Simulation summary

The reaction SiH3CH3(g) → SiH3* + CH3* (dissociative adsorption) at two top atoms that face each other across a trough (bare Si and bare Si) on otherwise H-covered Si(110) (1.25 nm² cell) was studied in transition-state theory on RPBE//r²SCAN+rVV10 (remark: r2SCAN+rVV10 missed its lab check on barriers), where its log10(rate/s⁻¹) per free site from the gas at 1 Torr, 400 °C equals -5.9, its log10(rate/s⁻¹) per free site from the gas at 1 Torr, 600 °C equals -4.1, its log10(rate/s⁻¹) per free site from the gas at 1 Torr, 800 °C equals -2.9 and its log10(rate/s⁻¹) per free site from the gas at 1 Torr, 1000 °C equals -2.1.